Formula; Symmetry; measured; Functional; Result
PdGeS; Pca21; -; r2SCAN; energy separation ΔE to the next valence band 0.00 eV
CoAsTe; No. 31; -; HSE06; computed energy band gap 0.00 eV
Cs2Tl2Se3; No. 12; -; r2SCAN+rVV10 shifted to the HSE06 gap; "refractive index for 589 nm light polarised at an angle of 59° to the a-axis 0.24; 589 nm refractive index for polarization 25° off the c-axis 2.55; refractive index nb at 589 nm 3.32"
MgSc3Hf2N6; No. 12; -; r2SCAN; "absorptive part of the interband relative permittivity at 3 eV 3.8; absorptive part of the interband relative permittivity at 5 eV 5.0"
PrNiZn; No. 189; -; r2SCAN; bulk elastic modulus 81 GPa
Zr6In2N; No. 225; -; r2SCAN; "absorptive part of the interband relative permittivity at 0.5 eV 67; absorptive part of the interband relative permittivity at 0.75 eV 69; absorptive part of the interband relative permittivity at 1 eV 30; absorptive part of the interband relative permittivity at 1.25 eV 32; absorptive part of the interband relative permittivity at 1.5 eV 16; absorptive part of the interband relative permittivity at 2 eV 16"
K2NaLuP2; No. 72; -; r2SCAN+rVV10; energy separation ΔE to the next valence band 0.54 eV
rutile platinic oxide; -; PtO2 (P-3m1): density = 10.2 g/cm³; r2SCAN; density 11.5 g/cm³